The neutral Vac(O) defect (site 3 of 3) in beta-Ni2P2O7 (33-atom simulation cell) was studied in r2SCAN+rVV10 (remark: not the ground state), where its net magnetic moment of the simulation cell (spin only) equals 12 Bohr magnetons and its largest on-site spin moment equals 1.745 Bohr magnetons.
Within TM, the Co(Ru) defect in tetragonal RuRhNi2Al4 (P4/mmm, tetragonal) (1 out of 4) (remark: doubtful) is found to have a net magnetic moment of the simulation cell (spin only) of 1.968 Bohr magnetons.
The As(S) defect in orthorhombic Rb2Cu2STe (Amm2, orthorhombic) (1 out of 6) was studied in PBEsol, where its net magnetic moment of the simulation cell (spin only) equals 1 Bohr magnetons and its largest on-site spin moment equals 0.178 Bohr magnetons.
Within r2SCAN+D3(BJ)-ATM, the neutral Vac(Au) defect in orthorhombic Cs2AuAs (Cmcm, orthorhombic) (32-atom simulation cell) (remark: doubtful: the moment doesn't fit the electron count, so bands are partly filled on this k-mesh) is found to have a net magnetic moment of the simulation cell (spin only) of 0.756 Bohr magnetons and a largest on-site spin moment of 0.133 Bohr magnetons.
The Cr(S) defect (site 2 of 3) in monoclinic HfS3 (P2_1/m, monoclinic) (1 out of 24) was studied in PBEsol+SOC (remark: doubtful: the moment doesn't fit the electron count, so bands are partly filled on this k-mesh), where its net magnetic moment of the simulation cell (spin only) equals 4.498 Bohr magnetons, its largest on-site spin moment equals 3.459 Bohr magnetons and its largest magnitude of the atomic orbital moment μ_L equals 0.026 Bohr magnetons.
The Ca(Sc) defect (site 1 of 2) in orthorhombic Sc2TiO5 (Cmc2_1, orthorhombic) (1 out of 12) was studied in LDA+U, where its net magnetic moment of the simulation cell (spin only) equals 1 Bohr magnetons and its largest on-site spin moment equals 0.466 Bohr magnetons.
Within PBEsol, the neutral N(C) defect (site 1 of 2) in triclinic K3ReC4N4O2 (P-1, triclinic) (28-atom simulation cell) is found to have a net magnetic moment of the simulation cell (spin only) of 1 Bohr magnetons.
Within r²SCAN, a neutral Li vacancy in LiRuBi2O6 (P21/c) (40-atom cell) (remark: not the ground state) is found to have a net magnetic moment of the simulation cell (spin only) of 11 Bohr magnetons and a largest on-site spin moment of 1.621 Bohr magnetons.
Within PBEsol, the As(Se) defect (next to 1 Ca, 4 Mg and 1 Mn) in orthorhombic CaMg2MnSe4 (Fmmm, orthorhombic) (1 out of 16) is found to have a net magnetic moment of the simulation cell (spin only) of 1 Bohr magnetons and a largest on-site spin moment of 4.235 Bohr magnetons.
Within PBEsol+SOC, Sn-site vanadium in orthorhombic ordered Sn0.5Si0.5O2 (Cmmm, orthorhombic) (1 out of 4) is found to have a net magnetic moment of the simulation cell (spin only) of 1 Bohr magnetons, a largest on-site spin moment of 0.970 Bohr magnetons and a largest magnitude of the atomic orbital moment μ_L of 0.046 Bohr magnetons.
Within r²SCAN, the Au(Ca) defect in cubic Ca2Ta2O7 (Fd-3m, cubic) (1 out of 8) is found to have a net magnetic moment of the simulation cell (spin only) of 0.999 Bohr magnetons and a largest on-site spin moment of 0.570 Bohr magnetons.
The Ga(Si) defect in wurtzite-stannite Cu2MnSiSe4 (1 out of 4) was studied in r²SCAN, where its net magnetic moment of the simulation cell (spin only) equals 19 Bohr magnetons and its largest on-site spin moment equals 4.383 Bohr magnetons.
The neutral P(Al) defect (site 2 of 3) in orthorhombic InAl5P6 (C222, orthorhombic) (24-atom simulation cell) was studied in LDA, where its net magnetic moment of the simulation cell (spin only) equals 0.000 Bohr magnetons and its largest on-site spin moment equals 0.000 Bohr magnetons.
Within r2SCAN+rVV10, the neutral Vac(H) defect (site 2 of 2) in rhombohedral Na5H4F (R-3m, rhombohedral) (40-atom simulation cell) is found to have a net magnetic moment of the simulation cell (spin only) of 1 Bohr magnetons and a largest on-site spin moment of 0.021 Bohr magnetons.
Within PBEsol, the Y(Sr) defect (9-fold site) in tetragonal Sr4Ti3O10 (I4/mmm, tetragonal) (25% Y substitution) (remark: doubtful) is found to have a net magnetic moment of the simulation cell (spin only) of 0.200 Bohr magnetons and a largest on-site spin moment of 0.062 Bohr magnetons.
The neutral Vac(Rb) defect in tetragonal Rb2MgMnF6 (P4/mmm, tetragonal) (30-atom simulation cell) was studied in r²SCAN (remark: not the ground state), where its net magnetic moment of the simulation cell (spin only) equals 14 Bohr magnetons and its largest on-site spin moment equals 4.256 Bohr magnetons.
The Ag(Mg) defect (site 1 of 2) in rhombohedral ordered Mg0.5Cd0.5Te (R3m, rhombohedral) (1 out of 8) was studied in LDA (remark: doubtful), where its net magnetic moment of the simulation cell (spin only) equals 0.001 Bohr magnetons and its largest on-site spin moment equals 0.000 Bohr magnetons.
Within PBEsol, the As(Te) defect in orthorhombic CaLaCuSe2Te (Cmcm, orthorhombic) (1 out of 6) (remark: doubtful: the moment doesn't fit the electron count, so bands are partly filled on this k-mesh) is found to have a net magnetic moment of the simulation cell (spin only) of 0.576 Bohr magnetons and a largest on-site spin moment of 0.106 Bohr magnetons.
Cd substituting for Ga (4-fold site) in MgZnGa4O8 (C2/m) (1 in 8) was studied in r²SCAN, where its net magnetic moment of the simulation cell (spin only) equals 1 Bohr magnetons and its largest on-site spin moment equals 0.257 Bohr magnetons.
Within r²SCAN, the neutral Al(La) defect in hexagonal La3VAlS7 (P6_3, hexagonal) (24-atom simulation cell) (remark: not the ground state) is found to have a net magnetic moment of the simulation cell (spin only) of 6 Bohr magnetons and a largest on-site spin moment of 2.429 Bohr magnetons.
Within HISS, the Cr(V) defect in orthorhombic TiVO4 (Pca2_1, orthorhombic) (25% Cr substitution) is found to have a net magnetic moment of the simulation cell (spin only) of 5 Bohr magnetons and a largest on-site spin moment of 2.575 Bohr magnetons.
The P(O) defect (site 2 of 3) in orthorhombic Ba2Sc2O5 (Pbam, orthorhombic) (1 out of 20) was studied in r²SCAN, where its net magnetic moment of the simulation cell (spin only) equals 1 Bohr magnetons and its largest on-site spin moment equals 0.503 Bohr magnetons.
Cd substituting for Y in perovskite YGaO3 (Pnma) (1 in 8) was studied in PBEsol, where its net magnetic moment of the simulation cell (spin only) equals 0.968 Bohr magnetons and its largest on-site spin moment equals 0.137 Bohr magnetons.
The Ag(Mg) defect in cubic MgO2 (1 out of 16) was studied in OFR2, where its net magnetic moment of the simulation cell (spin only) equals 0.999 Bohr magnetons and its largest on-site spin moment equals 0.366 Bohr magnetons.
The Sb(Se) defect in triclinic BSeS (P-1, triclinic) (1 out of 12) was studied in LDA, where its net magnetic moment of the simulation cell (spin only) equals 1 Bohr magnetons and its largest on-site spin moment equals 0.225 Bohr magnetons.
The C(N) defect in tetragonal H6PNO4 (1 out of 4) was studied in PBEsol, where its net magnetic moment of the simulation cell (spin only) equals 1 Bohr magnetons and its largest on-site spin moment equals 0.100 Bohr magnetons.
The Sc(Ni) defect in L12 MnNi3 (1 out of 24) was studied in PBEsol (remark: doubtful), where its net magnetic moment of the simulation cell (spin only) equals 35.78 Bohr magnetons.
The P(O) defect (site 7 of 8) in triclinic LaCuW2O8 (P-1, triclinic) (1 out of 16) was studied in r2SCAN+rVV10, where its net magnetic moment of the simulation cell (spin only) equals 1 Bohr magnetons and its largest on-site spin moment equals 0.340 Bohr magnetons.
A neutral H interstitial in Cs2KZrOF5 (I4mm) (30-atom cell) was studied in r²SCAN, where its net magnetic moment of the simulation cell (spin only) equals 0.998 Bohr magnetons and its largest on-site spin moment equals 0.642 Bohr magnetons.
The O(F) defect in rhombohedral NiRhF6 (R-3, rhombohedral) (16.7% O substitution) was studied in optB88-vdW (remark: doubtful: a missing or small moment may come from starting with too little spin, or none), where its net magnetic moment of the simulation cell (spin only) equals 2 Bohr magnetons.
A neutral Ag vacancy (site 1 of 2) in MgAg2MnO4 (P2/m) (32-atom cell) was studied in TASK, where its net magnetic moment of the simulation cell (spin only) equals 11 Bohr magnetons and its largest on-site spin moment equals 3.185 Bohr magnetons.
Within LDA, the Bi(S) defect (site 1 of 3) in orthorhombic Li2B2S5 (Cmcm, orthorhombic) (1 out of 30) is found to have a net magnetic moment of the simulation cell (spin only) of 0.998 Bohr magnetons and a largest on-site spin moment of 0.234 Bohr magnetons.